Calculated properties

tetragonal PbSn4Te5 [I4/mmm, tetragonal], (110) surface, thickness t = 9.7 Å / PBEsol / valence band maximum below the vacuum level 4.34 eV
Ga3Al2P2As3 [Imm2], (100) surface, 8.0 Å film / r2SCAN+D3(BJ) / valence band maximum below the vacuum level 5.58 eV
tetragonal YSc2InN4 [I4/mmm, tetragonal], (100) surface, thickness t = 11.6 Å / PBEsol / valence band maximum below the vacuum level 3.82 eV
w-BN [P6_3mc, hexagonal], (10-10) surface, thickness t = 8.9 Å / revTPSS / valence band maximum below the vacuum level 6.30 eV
rhombohedral YTeF [R-3m, rhombohedral], (11-20) surface, thickness t = 8.2 Å / PBEsol / valence band maximum below the vacuum level 4.66 eV
triclinic Re3Te2Se2Br [P-1, triclinic], 2D slab, 2-layer / HSE06@PBE / valence band maximum below the vacuum level 6.06 eV
tetragonal YPaO4 [I4_1/amd, tetragonal], (110) surface, thickness t = 7.5 Å / SCAN / valence band maximum below the vacuum level 5.17 eV
cubic HfSiO4 [F-43m, cubic], (110) surface, thickness t = 8.7 Å / PBE / valence band maximum below the vacuum level 5.90 eV